r2SCAN meta-GGA run on Co₂Al₂SiGe (Imma) (remark: doubtful: the cells may be in different spin or electronic states, so their differences needn't come from the stated change) finished: mixing enthalpy with respect to P4/nmm CoAlGe and P4/nmm CoAlSi = -6.455 meV atom⁻¹